DFT results

formula & symmetry & system & method & remark & result & observed \\
\hline
LuUO$_4$ & P4/mbm, No. 127 & - & r²SCAN & the magnetic order is undecided & largest atomic moment 0.90 μB; magnetisation 0.16 T; lead of parallel spins over the best other order 0.0 meV per magnetic atom & - \\
In$_2$SbAs & Pmc2$_1$, No. 26 & - & HSE06+D3 & - & volume 30.2 Å³ per atom & - \\
BaTiO3 & Cmc21 & - & r²SCAN & - & density 5.81 g/cm³; energy above competing phases 6 meV/atom; cohesive energy 6.45 eV/atom & BaTiO3 (tetragonal, P4mm): density = 6.02 g/cm³ (calculated from crystal structure) \\
YSbF$_8$ & C2/c, No. 15 & - & PBE & - & net magnetic moment 0.00 μB per atom & - \\
Na$_4$Sr$_5$Mn$_2$Te$_9$ & I4/mmm, No. 139 & - & r²SCAN & - & density 4.43 g/cm³; energy above competing phases 32 meV/atom; cohesive energy 3.48 eV/atom & - \\
Pb4Te3Se & R3m & - & r²SCAN+rVV10 & - & net magnetic moment 0.00 μB per atom & - \\
Ca$_2$Ni$_2$O$_5$ & Pbam, No. 55 & - & r²SCAN+U & - & volume 11.1 Å³ per atom & - \\
RbNdTe4 (rubidium neodymium telluride) & P4/nbm & - & HSE06 & 4f levels left out & calculated band gap 0.81 eV & - \\
Ca(O2)2 & C2/m & - & r²SCAN & the magnetic order is undecided & largest atomic moment 0.34 μB; magnetisation 0.36 T; size of the spin polarisation at Fermi level 100 %; lead of parallel spins over the best other order 1 meV per magnetic atom & - \\
LiSnN & P6$_3$mc, No. 186 & - & HSE06 & - & calculated least direct gap 2.03 eV & - \\
Hf$_2$VF$_{10}$ & Pmmm, No. 47 & - & r²SCAN+U & - & net magnetic moment 0.00 μB per atom & - \\
Rb$_2$NaIrBr$_6$ & P$\bar{3}$m1, No. 164 & - & r²SCAN & - & formation energy -1.33 eV per atom & - \\
Cs$_2$PbCdF$_6$ & Fm$\bar{3}$m, No. 225 & - & HSE06 & - & calculated band gap 5.21 eV & - \\
CuWO$_3$F$_2$ & Cc, No. 9 & - & r²SCAN & - & formation energy -2.10 eV per atom & - \\
SbBO$_3$ & P2$_1$/c, No. 14 & no spin & r²SCAN & - & volume 14.4 Å³ per atom & - \\
Na2ZnO2 & C2/c & - & r²SCAN+U & - & net magnetic moment 0.00 μB per atom & - \\
CaMn$_3$O$_6$ & R$\bar{3}$, No. 148 & - & r²SCAN & - & density 4.65 g/cm³; energy above competing phases 56 meV/atom; cohesive energy 5.20 eV/atom & - \\
V3O7 & Cm & - & r²SCAN & - & largest atomic moment 0.56 μB; magnetisation 0.00 T; lead of parallel spins over the best other order -4 meV per magnetic atom & - \\
PbThF$_6$ & Pmc2$_1$, No. 26 & - & r²SCAN+rVV10 & - & density 8.41 g/cm³; energy above competing phases 23 meV/atom; cohesive energy 5.63 eV/atom & - \\
TaOs$_2$B$_6$ & Cmcm, No. 63 & no spin & r²SCAN & - & density 12.38 g/cm³; cohesive energy 7.19 eV/atom; states at Fermi level 0.22 per eV per atom & - \\
Na$_2$Bi & P6/mmm, No. 191 & - & r²SCAN & - & formation energy -0.41 eV per atom & - \\
CuHgSbSe$_3$ & Cmc2$_1$, No. 36 & - & r²SCAN+rVV10 & - & volume 25.6 Å³ per atom & - \\
CrFe2AlGe2 & Cmmm & - & r²SCAN & - & net magnetic moment 1.00 μB per atom & - \\
MnPO4·H2O & C2/c & - & r²SCAN & - & density 3.13 g/cm³; energy above competing phases -35 meV/atom; cohesive energy 4.75 eV/atom & - \\
CsCuFe2S4 & C2 & - & r²SCAN & - & calculated least direct gap 1.14 eV & - \\
Sb$_2$S$_3$ & P2$_1$/m, No. 11 & - & r²SCAN+rVV10 & - & formation energy -0.30 eV per atom & Sb2S3 (amorphous, orange): formation enthalpy = -151 kJ/mol \\
KCrH$_3$ & P6$_3$/mmc, No. 194 & - & r²SCAN & - & volume 15.2 Å³ per atom & - \\
CdZnV$_4$O$_8$ & I$\bar{4}$, No. 82 & - & r²SCAN+U & - & formation energy -2.26 eV per atom & - \\
B2 PtAl & Pm$\bar{3}$m, No. 221 & no spin & PBE & - & shear modulus 33 GPa; Young's modulus 93 GPa & - \\
ErMoB3 (erbium molybdenum boride) & P2_1/m & - & PBE & - & formation energy -0.58 eV per atom & - \\
MgAl$_2$Se$_4$ & I$\bar{4}$, No. 82 & - & HSEsol & - & net magnetic moment 0.00 μB per atom & - \\
Ta$_3$NiSe & P4/nmm, No. 129 & - & r²SCAN+rVV10 & - & calculated band gap of a free layer 0.00 eV & - \\